{"compound": "tin arsenide (Sn3As4)", "space_group": "#215", "method": "r2SCAN+rVV10", "one-dimensional r.m.s. amplitude of vibration of tin atoms at 0 K [angstrom]": 0.040, "one-dimensional r.m.s. amplitude of vibration of arsenic atoms at 0 K [angstrom]": 0.045}